Calculated properties

As• defect bonded to one each of Al, Ga and In near the Al2O3/In0.5Ga0.5As(001) (As-terminated) interface, 1.1 Å into the In0.5Ga0.5As from interface 1, the upper As-terminated (001) face of In0.5Ga0.5As against Al2O3, total charge 0, reaction: among the atoms of As• + NH3, a step that breaks As-As and N-H and forms As-H and As-N by HISS (remark: one path at one site in one model; an end point may not be fully relaxed; not checked against measurements) => reaction energy (final less initial state) 0.74 eV
a Si dangling bond (backed by two O and one Si) near the interface of SiO2 on Si(110), 1.4 Å into the amorphous SiO2 from interface 1, total charge 0, reaction: Si-H + NH3 → Si-NH2 + H2 by r²SCAN+rVV10 (remark: one path at one site in one model; an end point may not be fully relaxed; the path dips below its start; not checked against measurements) => reaction energy (final less initial state) -1.23 eV
near-interface Si dangling bond backed by three Si, HfO2 on Si(001), 0.7 Å into the Si from interface 2, the lower (001) face of Si against HfO2, total charge 0, reaction: among the atoms of Si-H + HCl, a step that breaks Si-H, O-H and Hf-Cl and forms Si-Cl, Hf-Cl, Hf-H and H-H by HSE06 (remark: one path at one site in one model; not checked against measurements) => reaction energy (final less initial state) -0.14 eV